DFT-HSE06 run on monoclinic HfO₂ (space group P2₁/c, monoclinic), (Sn_Hf + Lu_Hf) complex, charge 0, spin 1/2, about C1 symmetry, nucleus: Hf with 7 O at 2.00 to 2.32 Å, 2.15 Å from the atom with the most spin finished: local spin population from Voronoi analysis = -0.015 electrons, s-projected spin magnetization within the atom's PAW sphere = -0.001 electrons, p contribution to the site's PAW-sphere spin magnetisation = -0.001 electrons, N_d↑ − N_d↓ in the atom's PAW sphere = -0.015 electrons